trigonal NaHgBiF$_{6}$ (space group P3), neutral missing F atom (next to 1 Bi, 8 F, 2 Hg and 1 Na), 27-atom cell
functional: DFT-PBEsol
net spin magnetic moment per cell: 1 μ_B
largest local magnetic moment (spin contribution): 0.262 μ_B

orthorhombic FeNiMn$_{12}$Pd$_{2}$ (space group Amm2)
functional: MACE-MPA-0 (machine-learned potential)
incompressibility: 119 GPa

Fr$_{4}$OCl$_{2}$, (100)-oriented film, about 14 Å thick (on the ordered crystal's own axes), with Rb for the outermost Fr
functional: hybrid DFT (HSE06)
theoretical bandgap: 1.35 eV

tetragonal AlSnS$_{2}$ (space group I4/mcm)
functional: DFT-PBEsol
electronic density of states near the Fermi level (within about 0.2 eV): 0.334 states/eV per atom